Simulation summary

compound  space group  case  theory  result
F₆MnSn  R3̄  temperature: 300  hybrid DFT (HSE06)  Γ_4ph/Γ_total of heat-carrying modes (300 K, BTE, HSE06) 39.0 %; phonon mean free path at which the normalized cumulative κ_L reaches 0.5 (BTE with HSE06, T = 300 K) 2.6 nm
NiSO4  Cmcm  temperature: 300  hybrid DFT (HSE06)  Γ_4ph/Γ_total of heat-carrying modes (300 K, BTE, HSE06) 8.9 %; phonon mean free path at which the normalized cumulative κ_L reaches 0.5 (BTE with HSE06, T = 300 K) 20.2 nm
Li2Ga7  R3m  temperature: 300  hybrid DFT (HSE06)  Γ_4ph/Γ_total of heat-carrying modes (300 K, BTE, HSE06) 9.4 %; phonon mean free path at which the normalized cumulative κ_L reaches 0.5 (BTE with HSE06, T = 300 K) 49.3 nm
Ge₄O₉Sr  P321  temperature: 300  hybrid DFT (HSE06)  Γ_4ph/Γ_total of heat-carrying modes (300 K, BTE, HSE06) 10.4 %; phonon mean free path at which the normalized cumulative κ_L reaches 0.5 (BTE with HSE06, T = 300 K) 3.7 nm
Hg₃S₂Se  Cc  temperature: 300  hybrid DFT (HSE06)  Γ_4ph/Γ_total of heat-carrying modes (300 K, BTE, HSE06) 45.3 %; phonon mean free path at which the normalized cumulative κ_L reaches 0.5 (BTE with HSE06, T = 300 K) 8.2 nm
sodalite-type C4A3  -  temperature: 300  hybrid DFT (HSE06)  Γ_4ph/Γ_total of heat-carrying modes (300 K, BTE, HSE06) 7.0 %
Ca₂Mn₃O₈  C2/m  temperature: 300  hybrid DFT (HSE06)  Γ_4ph/Γ_total of heat-carrying modes (300 K, BTE, HSE06) 2.6 %; phonon mean free path at which the normalized cumulative κ_L reaches 0.5 (BTE with HSE06, T = 300 K) 60.0 nm
AgHg₂InSe₄  I4̄2m  temperature: 300  hybrid DFT (HSE06)  Γ_4ph/Γ_total of heat-carrying modes (300 K, BTE, HSE06) 40.3 %; phonon mean free path at which the normalized cumulative κ_L reaches 0.5 (BTE with HSE06, T = 300 K) 35.3 nm